Simulation summary

AlScYN3 (P3m1, trigonal); r2SCAN; bulk modulus K 205 GPa
ordered Sc0.5In0.5N (Cm, monoclinic); SevenNet-0 (machine-learned potential); bulk modulus K 133 GPa
Hf2SnBaO6 (P4/mmm, tetragonal); MACE-MPA-0 (machine-learned potential); bulk modulus K 167 GPa
ordered W0.8Mo0.2C (Cm, monoclinic); MACE-MPA-0 (machine-learned potential); bulk modulus K 465 GPa
TaTiBa2O6 (P4/mmm, tetragonal); MACE-MPA-0 (machine-learned potential); bulk modulus K 148 GPa
ordered MgS0.6Se0.4 (R3m, rhombohedral); PET-OMat-S (machine-learned potential); bulk modulus K 50 GPa
MgAlCH (P4/mmm, tetragonal); RPBE; bulk modulus K 114 GPa
hexagonal PbPt; PBE; bulk modulus K 90 GPa
SnSi7 (P-4m2), on the lattice of GeSi7; GFN1-xTB (tight binding); bulk modulus K 100 GPa
Pt2Ca (Fd-3m, cubic), on the lattice of CaAl2; PET-OMat-S (machine-learned potential); bulk modulus K 73 GPa
SnSi2Ge3 (I-4m2, tetragonal); MACE-MPA-0 (machine-learned potential); bulk modulus K 64 GPa
ordered Ta0.5Nb0.5P (P-6m2, hexagonal); PET-OMAD-S (machine-learned potential); bulk modulus K 186 GPa
PtTaSi (F-43m, cubic); PBEsol; bulk modulus K 203 GPa
HfZrSr2O6 (Pmm2, orthorhombic); MACE-MPA-0 (machine-learned potential); bulk modulus K 142 GPa
Ni2Pd3IrFe2 (Pmmm, orthorhombic); MACE-MPA-0 (machine-learned potential); bulk modulus K 187 GPa
HfPtSi (F-43m); r2SCAN; bulk modulus K 172 GPa